Calculated properties

1. Ca2PtAl3 [P63/mmc], neutral Pt vacancy, 36-atom cell: DFT (r2SCAN) mean outward shift of the defect site's first shell of neighbours 0.071 Å, largest shift of a host atom 0.092 Å
2. ordered ZnSe0.75Te0.25 [Amm2, no. 38], neutral Zn vacancy (next to 4 Se), 32-atom cell: DFT (r2SCAN) mean outward shift of the defect site's first shell of neighbours -0.042 Å, largest shift of a host atom 0.145 Å
3. ordered Sn0.375Si0.625 [Pm, no. 6], neutral Si vacancy (site 2 of 5), 32-atom cell: DFT (r2SCAN) mean outward shift of the defect site's first shell of neighbours -0.573 Å, largest shift of a host atom 2.045 Å
4. In3RhCa2 [R-3m, no. 166], neutral In on the Rh site, 24-atom cell: DFT (r2SCAN) mean outward shift of the defect site's first shell of neighbours 0.127 Å, largest shift of a host atom 0.136 Å
5. Sn3AgAu4Sr2 [P-4m2, no. 115], neutral Sr vacancy, 30-atom cell: DFT (r2SCAN) mean outward shift of the defect site's first shell of neighbours -0.005 Å, largest shift of a host atom 0.285 Å
6. Ti2La5O12 [C2/m, no. 12], neutral La vacancy (site 2 of 3), 38-atom cell: DFT (r2SCAN) mean outward shift of the defect site's first shell of neighbours 0.226 Å, largest shift of a host atom 0.466 Å
7. V2Ti [Fd-3m, no. 227], neutral vanadium vacancy, 24-atom cell: DFT (r2SCAN) mean outward shift of the defect site's first shell of neighbours -0.467 Å, largest shift of a host atom 0.554 Å
8. NiFeAs [P31m, no. 157], neutral As vacancy (next to 6 Fe and 3 Ni), 27-atom cell: DFT (r2SCAN) (remark: not the ground state) mean outward shift of the defect site's first shell of neighbours -0.302 Å, largest shift of a host atom 0.453 Å
9. In6P5As [C2, no. 5], neutral In vacancy (site 1 of 3), 36-atom cell: DFT (r2SCAN) mean outward shift of the defect site's first shell of neighbours -0.213 Å, largest shift of a host atom 0.239 Å
10. YSc4AlN6 [Pm], neutral N vacancy (next to 6 Sc), 24-atom cell: DFT (r2SCAN) mean outward shift of the defect site's first shell of neighbours 0.072 Å, largest shift of a host atom 0.141 Å
11. Zn7Ag2Ca3 [C2/m, no. 12], neutral Ca on the Ag site, 36-atom cell: DFT (r2SCAN) mean outward shift of the defect site's first shell of neighbours 0.152 Å, largest shift of a host atom 0.178 Å
12. Nb3Ti5C2N6 [Pm, no. 6], neutral C vacancy (next to 4 Nb and 2 Ti), 32-atom cell: DFT (r2SCAN) mean outward shift of the defect site's first shell of neighbours 0.045 Å, largest shift of a host atom 0.076 Å
13. Ga6Zr10N [P-31m, no. 162], neutral N on the Ga site, 34-atom cell: DFT (r2SCAN) mean outward shift of the defect site's first shell of neighbours -0.074 Å, largest shift of a host atom 0.597 Å
14. Sn2Al2Ba [P4/nmm, no. 129], neutral Al on the Sn site (4-fold site), 30-atom cell: DFT (r2SCAN) mean outward shift of the defect site's first shell of neighbours -0.095 Å, largest shift of a host atom 0.109 Å
15. Zn2Hg3MgS6 [Cm, no. 8], neutral S vacancy (next to 3 Hg and 1 Zn), 36-atom cell: hybrid DFT (HSE06) mean outward shift of the defect site's first shell of neighbours -0.244 Å, largest shift of a host atom 0.714 Å
16. Al4InCuO8 [F-43m, no. 216], neutral Cu on the Al site, 56-atom cell: DFT (r2SCAN) mean outward shift of the defect site's first shell of neighbours 0.180 Å, largest shift of a host atom 0.210 Å
17. Al3In2ScN6 [Cm, no. 8], neutral Al on the In site (site 2 of 2), 36-atom cell: DFT (r2SCAN) mean outward shift of the defect site's first shell of neighbours -0.210 Å, largest shift of a host atom 0.230 Å
18. RuBa2N2 [I4/mmm, no. 139], neutral Ru vacancy, 25-atom cell: DFT (r2SCAN) mean outward shift of the defect site's first shell of neighbours 0.637 Å, largest shift of a host atom 0.698 Å
19. Y3MnAl3Ge2 [P-62m], neutral Y vacancy, 27-atom cell: DFT (r2SCAN) (remark: not the ground state) mean outward shift of the defect site's first shell of neighbours -0.039 Å, largest shift of a host atom 0.084 Å
20. Mo3WSe7Te [Pm, no. 6], neutral Se vacancy (site 7 of 7), 24-atom cell: r2SCAN+rVV10 mean outward shift of the defect site's first shell of neighbours -0.044 Å, largest shift of a host atom 0.064 Å
21. Al2Ga6P3As5 [Pm, no. 6], neutral As on the Al site (site 2 of 2), 32-atom cell: DFT (r2SCAN) mean outward shift of the defect site's first shell of neighbours 0.137 Å, largest shift of a host atom 0.248 Å
22. Zn11Sr3 [C2/m, no. 12], neutral Zn vacancy (site 3 of 4), 28-atom cell: DFT (r2SCAN) mean outward shift of the defect site's first shell of neighbours 0.105 Å, largest shift of a host atom 0.320 Å
23. IrLi2Si3 [P63/mmc, no. 194], neutral Si on the Li site, 36-atom cell: DFT (r2SCAN) mean outward shift of the defect site's first shell of neighbours -0.003 Å, largest shift of a host atom 0.295 Å
24. Al2In4P5As [Cm, no. 8], neutral In vacancy (site 2 of 4), 48-atom cell: hybrid DFT (HSE06) mean outward shift of the defect site's first shell of neighbours 0.005 Å, largest shift of a host atom 0.408 Å